First-principles data

With DFT (PBEsol), we obtain for Zn₂As₂O₇ [C2/m] (remark: doubtful) a mean distance to the nearest neighbour of 1.754 Å, a lattice constant a of 6.568 Å, a lattice constant b of 8.497 Å and a β of the conventional cell of 103.6 °.

With DFT (PBEsol), we obtain for ordered Sn₀.₂Si₀.₈ [I4̄m2] a lowest optical phonon at the zone centre (negative if imaginary) of 58.15 cm⁻¹.

Calculations on hexagonal GeO₂ (+3% biaxial strain in the (0001) plane) with PET-OMAD-S (machine-learned potential) yield a lowest optical phonon at the zone centre (negative if imaginary) of 106.7 cm⁻¹.

With r2SCAN meta-GGA, we obtain for BaAu₂Si₂ [Fmmm] a density of states within about 0.4 eV of the Fermi level of 0.361 states/eV per atom and a highest zone-centre vibration of the computed cell of 296.2 cm⁻¹.

Calculations on GeSi₅ [I4̄m2] (-2% uniaxial strain along [110]) with GFN1-xTB (tight binding) yield a calculated band gap of 0.29 eV.

Calculations on ordered HgSe₀.₁₂₅Te₀.₈₇₅ [P4̄m2] with BLYP+D3(BJ) yield a formation energy of -0.09 eV/atom.

With HSE06 hybrid DFT, we obtain for CuGa₃P₂Te₂ [P4̄m2] a calculated smallest direct gap of 1.143 eV.

Calculations on MgCd3Se2Te2 [Cmm2] with PET-OMat-S (machine-learned potential) yield a lowest optical phonon at the zone centre (negative if imaginary) of 37.51 cm⁻¹, a mean lattice thermal conductivity at 300 K of 3.915 W/(m K) and a mean lattice thermal conductivity at 300 K with a single isotope of each element of 3.978 W/(m K).

With r2SCAN meta-GGA, we obtain for CsRbAuP [P21/m] (remark: doubtful) a mean electronic relative permittivity of 6.057 and a long-wavelength refractive index (mean over directions) of 2.461.

Calculations on YAgSe₂ [P3m1] with HSE06 hybrid DFT yield a calculated smallest direct gap of 2.644 eV.

Calculations on L1₁-ordered PtCu (+4.5% biaxial strain in the (11-20) plane, other dimensions held) with DFT-LDA yield a density of states within about 0.2 eV of the Fermi level of 0.480 states/eV per atom and a mean Fermi velocity of 6.877 10⁵ m/s.

Calculations on Sc₂MnNbO₇ [Cm] with DFT (PBEsol) yield an elastic Debye temperature of 469.5 K.

Calculations on CdZn₂Te₃ [Cc] (+1.5% biaxial strain in the (001) plane) with HSE06 hybrid DFT yield a calculated band gap of 1.77 eV.

Calculations on CsKCaH₄ [I4mm] with PET-OMAD-S+D3(BJ) (machine-learned potential) yield a shear modulus (Hill average) of 13.22 GPa, a Young's modulus (Hill average) of 32.28 GPa, an elastic constant C11 of 45.41 GPa, an elastic constant C12 of 7.90 GPa, an elastic constant C13 of 6.82 GPa and an elastic constant C33 of 40.18 GPa.

Calculations on ZrTiNb₄Mo₆ [C2/m] with optPBE-vdW yield a calculated band gap of 0.00 eV.

With DFT (PBEsol), we obtain for Al₂NP [Pmc2₁] a mean electron effective mass of 0.24 m_e.

With PBEsol+DMFT, we obtain for TiPtSSe₃ [Pm] (-0.75% biaxial strain in the (100) plane) a calculated band gap of 0.42 eV.

Calculations on Al₂Te₃ [Cc] with r2SCAN+D3(BJ) yield a calculated band gap of 1.85 eV. Experiment gives Al2Te3 (phase not stated) a band gap of 2.4 eV.

Calculations on MgRuSn₂O₆ [C2/m] with r2SCAN meta-GGA (remark: doubtful: it relaxed to a cell whose proportions differ from the given one's by over 8%) yield a volume of 11.5 Å³/atom.

Calculations on ScCuNiSn [F4̄3m] with PET-OMat-S (machine-learned potential) yield a shear modulus (Hill average) of 43.83 GPa, a Young's modulus (Hill average) of 116.7 GPa, an elastic constant C11 of 143.4 GPa, an elastic constant C12 of 101.3 GPa, an elastic constant C44 of 71.31 GPa and a Poisson's ratio (Hill average) of 0.331.

Calculations on TaGaSeCl4 [C2] with rVV10 yield a formation energy of -1.20 eV/atom.

Calculations on Pt6Zn2N [P4/mmm] (on the lattice of Ni6Zn2N) with r2SCAN meta-GGA yield a mean distance to the nearest neighbour of 2.138 Å and a mean distance from the Pt site to its first shell of neighbours of 2.393 Å.

With DFT (PBEsol), we obtain for NiAuIn₂ [R3m] a formation energy of 0.09 eV/atom.

With DFT (PBEsol), we obtain for HfCu [P4/nmm] a bulk modulus of 139 GPa.